Computed values

zinc-blende ZnS [F-43m], Ge on Zn's site
functional: r2SCAN with HSE06 band edges
remark: a charge may not be stable
ZPL energy for electron capture by the +1 charge state: 1.70 eV
E<sub>rel</sub> (e⁻ capture at q = +1): 0.54 eV
mean phonon energy E<sub>ph</sub> for capture of an electron by the +1 charge state: 36 meV
lower bound on the HR factor for electron capture at charge +1: 15.2
configuration-coordinate crossing-point barrier for electron capture by the +1 charge state: 0.63 eV
PL FWHM (300 K, electron capture, initial charge +1): 0.42 eV

ferroelectric LiNbO3 [R3c], vanadium (V, which isn't a vacancy) on Li's site
functional: hybrid DFT (HSE06)
remark: this method missed its lab check on levels
zero-phonon transition energy for hole capture by the q = +2 defect: 2.66 eV
Franck-Condon shift d<sub>FC</sub> for capture of a hole by a center of charge +2: 1.20 eV
avg. phonon energy (h⁺ capture at q = +2): 71 meV
Huang–Rhys factor S (lower bound, hole capture, q = +2): 17.0
classical hole capture barrier from the configuration coordinate diagram (initial charge +2): 0.44 eV
free-to-bound emission peak (radiative hole capture, initial q = +2): 1.46 eV

Al<sub>7</sub>BN<sub>8</sub> [Cm, No. 8], nickel on the aluminum site, ordered compound, not a random alloy, Wyckoff site 4b, 4 × N at d<sub>avg</sub> = 1.90 Å
functional: hybrid DFT (HSE06)
remark: this method missed its lab check on levels
ZPL energy for electron capture by the 0 charge state: 3.21 eV
E<sub>rel</sub> (e⁻ capture at q = 0): 0.81 eV
mean phonon energy E<sub>ph</sub> for capture of an electron by the 0 charge state: 85 meV
configuration-coordinate crossing-point barrier for electron capture by the 0 charge state: 1.76 eV
PL band maximum ħω_max for radiative capture of a CBM electron in charge state 0: 2.39 eV
PL FWHM (300 K, electron capture, initial charge 0): 0.64 eV

ferroelectric LiTaO<sub>3</sub>, palladium on the tantalum site
functional: hybrid DFT (HSE06)
remark: a charge may not be stable
zero-phonon transition energy for hole capture by the q = -2 defect: 3.09 eV
Franck-Condon shift d<sub>FC</sub> for capture of a hole by a center of charge -2: 1.14 eV
avg. phonon energy (h⁺ capture at q = -2): 79 meV
Huang–Rhys factor S (lower bound, hole capture, q = -2): 14.5
classical hole capture barrier from the configuration coordinate diagram (initial charge -2): 0.82 eV
free-to-bound emission peak (radiative hole capture, initial q = -2): 1.94 eV

rhombohedral LaAlO<sub>3</sub> [R-3c, No. 167], titanium on the aluminum site
functional: hybrid DFT (HSE06)
remark: this method missed its lab check on levels
zero-phonon transition energy for hole capture by the q = 0 defect: 4.06 eV
Franck-Condon shift d<sub>FC</sub> for capture of a hole by a center of charge 0: 1.00 eV
avg. phonon energy (h⁺ capture at q = 0): 85 meV
Huang–Rhys factor S (lower bound, hole capture, q = 0): 11.8
classical hole capture barrier from the configuration coordinate diagram (initial charge 0): 2.32 eV
free-to-bound emission peak (radiative hole capture, initial q = 0): 3.05 eV

MgAl<sub>2</sub>O<sub>4</sub> spinel, phosphorus on the oxygen site
functional: r2SCAN with HSE06 band edges
remark: this method missed its lab check on levels
zero-phonon transition energy for hole capture by the q = -1 defect: 4.13 eV
Franck-Condon shift d<sub>FC</sub> for capture of a hole by a center of charge -1: 1.14 eV
avg. phonon energy (h⁺ capture at q = -1): 76 meV
Huang–Rhys factor S (lower bound, hole capture, q = -1): 15.0
classical hole capture barrier from the configuration coordinate diagram (initial charge -1): 1.95 eV
FWHM at 300 K of the luminescence from hole capture by a centre of charge -1: 0.73 eV

HfZrO<sub>4</sub> [P-1, No. 2], palladium interstitial, atomically ordered alloy
functional: hybrid DFT (HSE06)
remark: a lower state may be missing; a charge may not be stable; this method missed its lab check on levels
zero-phonon transition energy for hole capture by the q = +1 defect: 3.02 eV
Franck-Condon shift d<sub>FC</sub> for capture of a hole by a center of charge +1: 1.35 eV
free-to-bound emission peak (radiative hole capture, initial q = +1): 1.68 eV
FWHM at 300 K of the luminescence from hole capture by a centre of charge +1: 0.74 eV

InAl<sub>3</sub>As<sub>4</sub> [P-43m, No. 215], lead on the indium site, atomically ordered alloy
functional: r2SCAN with HSE06 band edges
remark: this method missed its lab check on levels
zero-phonon transition energy for hole capture by the q = 0 defect: 1.45 eV
Franck-Condon shift d<sub>FC</sub> for capture of a hole by a center of charge 0: 0.15 eV
avg. phonon energy (h⁺ capture at q = 0): 31 meV
Huang–Rhys factor S (lower bound, hole capture, q = 0): 5.0
classical hole capture barrier from the configuration coordinate diagram (initial charge 0): 2.75 eV
FWHM at 300 K of the luminescence from hole capture by a centre of charge 0: 0.22 eV

Ga<sub>3</sub>AlP<sub>4</sub> [P-43m, No. 215], iron on the gallium site, atomically ordered alloy
functional: r2SCAN with HSE06 band edges
remark: this method missed its lab check on levels
ZPL energy for electron capture by the 0 charge state: 1.23 eV
E<sub>rel</sub> (e⁻ capture at q = 0): 0.14 eV
mean phonon energy E<sub>ph</sub> for capture of an electron by the 0 charge state: 30 meV
lower bound on the HR factor for electron capture at charge 0: 4.8
configuration-coordinate crossing-point barrier for electron capture by the 0 charge state: 2.08 eV
PL FWHM (300 K, electron capture, initial charge 0): 0.21 eV

B-Nb<sub>2</sub>O<sub>5</sub> [C2/c, No. 15], potassium on the niobium site
functional: hybrid DFT (HSE06)
ZPL energy for electron capture by the -1 charge state: 2.14 eV
E<sub>rel</sub> (e⁻ capture at q = -1): 1.32 eV
mean phonon energy E<sub>ph</sub> for capture of an electron by the -1 charge state: 86 meV
lower bound on the HR factor for electron capture at charge -1: 15.4
configuration-coordinate crossing-point barrier for electron capture by the -1 charge state: 0.13 eV

wurtzite BeO, cerium on the beryllium site
functional: r2SCAN with HSE06 band edges
remark: an unsure finite-size correction; not checked against measurements
ZPL energy for electron capture by the +2 charge state: 6.32 eV
E<sub>rel</sub> (e⁻ capture at q = +2): 1.01 eV
mean phonon energy E<sub>ph</sub> for capture of an electron by the +2 charge state: 109 meV
lower bound on the HR factor for electron capture at charge +2: 9.3
configuration-coordinate crossing-point barrier for electron capture by the +2 charge state: 6.98 eV
PL FWHM (300 K, electron capture, initial charge +2): 0.79 eV

Al<sub>2</sub>SbAs [P-4m2, No. 115], zinc interstitial, atomically ordered alloy
functional: DD-RSH-CAM
remark: a lower state may be missing; this method missed its lab check on levels
zero-phonon transition energy for hole capture by the q = 0 defect: 0.97 eV
Franck-Condon shift d<sub>FC</sub> for capture of a hole by a center of charge 0: 0.07 eV
free-to-bound emission peak (radiative hole capture, initial q = 0): 0.90 eV
FWHM at 300 K of the luminescence from hole capture by a centre of charge 0: 0.14 eV

Ga<sub>7</sub>AlAs<sub>8</sub> [F-43m, No. 216], carbon on the aluminum site, atomically ordered alloy
functional: hybrid DFT (HSE06)
remark: a charge may not be stable; this method missed its lab check on levels
zero-phonon transition energy for hole capture by the q = 0 defect: 1.18 eV
Franck-Condon shift d<sub>FC</sub> for capture of a hole by a center of charge 0: 0.12 eV
avg. phonon energy (h⁺ capture at q = 0): 28 meV
Huang–Rhys factor S (lower bound, hole capture, q = 0): 4.1
classical hole capture barrier from the configuration coordinate diagram (initial charge 0): 2.41 eV
free-to-bound emission peak (radiative hole capture, initial q = 0): 1.06 eV

B20 RuSi, gold interstitial
functional: DD-RSH-CAM
remark: an unsure finite-size correction; a lower state may be missing; a charge may not be stable; this method missed its lab check on levels
zero-phonon transition energy for hole capture by the q = -1 defect: 0.25 eV

Y<sub>3</sub>Al<sub>5</sub>O<sub>12</sub> garnet, lithium on the aluminum site, Wyckoff position 24d, coordinated by 4 O at an average distance of 1.77 Å
functional: DD-RSH-CAM
ZPL energy for electron capture by the -1 charge state: 5.07 eV
E<sub>rel</sub> (e⁻ capture at q = -1): 1.55 eV
mean phonon energy E<sub>ph</sub> for capture of an electron by the -1 charge state: 63 meV
lower bound on the HR factor for electron capture at charge -1: 24.8
configuration-coordinate crossing-point barrier for electron capture by the -1 charge state: 2.00 eV
PL band maximum ħω_max for radiative capture of a CBM electron in charge state -1: 3.52 eV

In<sub>4</sub>AsP<sub>3</sub> [P-43m, No. 215], argon interstitial, atomically ordered alloy
functional: r2SCAN+rVV10 with HSE06 band edges
remark: the carriers may be the host's own; a lower state may be missing
zero-phonon transition energy for hole capture by the q = +1 defect: 0.66 eV